Calculated properties

crystal, system, theory, remark, result
a single Ni adatom at an A step (with a square microfacet) of Ru(0001), -, transition-state theory on RPBE with PBEsol's prefactor, the same calculation in r2SCAN+rVV10 missed its lab check on barriers, "k_hop,down per path (T = 25 °C) 420 s⁻¹; k_hop,down per path (T = 100 °C) 40000 s⁻¹; k_hop,down per path (T = 250 °C) 7.3e+06 s⁻¹; k_hop,down per path (T = 400 °C) 1.3e+08 s⁻¹"
Ge vacancy near the heterointerface of Si0.75Ge0.25 coherently grown on Si(001), "3.4 Å into the Si0.75Ge0.25 from interface 1, at a site bonded to 2 Ge + 2 Si, Fermi level at the VBM of Si0.75Ge0.25, against Ge", HISS, one site in one model; not checked against measurements, "ΔEf, charge state +2 4.16 eV; ΔEf, charge state +1 4.13 eV"
CH3C(CH)CH2* → CH2C(CH)CH2* + H* on Al/Rh-terminated RhAl(110), -, RPBE//rev-vdW-DF2, -, activation energy from the adsorbed reactant 1.08 eV
amorphous In-Ga oxide (In:Ga = 1:2), "Ga atom (bonded to 4 O; 3.08 Å from the defect) at interstitial H (charge -1; as H on metal; nearest metals Ga at 1.5 Å, Ga at 2.2 Å, Ga at 2.8 Å, Ga at 3.1 Å and Ga at 3.7 Å)", LAK on r²SCAN geometries, such values missed their lab check; a learned potential made the glass; usually not the lowest form at this charge; includes a lasting rearrangement of the glass, C_Q(⁷¹Ga) -19.7 MHz
gaseous Ir(O2CH)2, name: bis(formato)iridium, ωB97M-V//ωB97X-D3(BJ), not checked against measurements, first vertical ionization energy 8.81 eV; adiabatic ionization energy 8.72 eV; E(neutral) − E(anion) with both at the neutral equilibrium geometry 1.26 eV
free pair of neutral carbon and strontium atoms, "most stable electronic state found, E = 0 for the dissociated atoms", scalar-relativistic MP2, not checked against measurements, interatomic potential energy U(r) at r = 0.9 Å 68.66 eV; interatomic potential energy U(r) at r = 1 Å 41.39 eV; interatomic potential energy U(r) at r = 1.1 Å 25.06 eV; interatomic potential energy U(r) at r = 1.2 Å 15.32 eV; interatomic potential energy U(r) at r = 1.3 Å 9.433 eV; interatomic potential energy U(r) at r = 1.4 Å 5.755 eV
clean Si(111)-2×2 with adatoms, "band of the rock of SiH2 bonded to C and Si (mixed with the motion of the slab's own bonds; one mode per cell) at the reacting site after the step SiH3CH3(g) → SiH2CH3* + H* (at an adatom and the nearest rest atom (bare Si and bare Si)), A_cell = 1.5 nm²", r²SCAN+rVV10, the product may have lower forms, participation of the named motion in the band 67 %
oxygen vacancy with incorporated hydrogen near the interface between amorphous Al2O3 and the amorphous InGaZnO4 beneath it, "a-InGaZnO4 side of interface 2, d = 2.5 Å", HSE06, one site in one model; the passivant doesn't stay bonded at the defect; includes a wider rearrangement of the stack; its depth differs with its charge; not checked against measurements, "H dissociation energy to interstitial H 4.7 Å into a-InGaZnO4, EF at the CBM of a-InGaZnO4 -0.22 eV"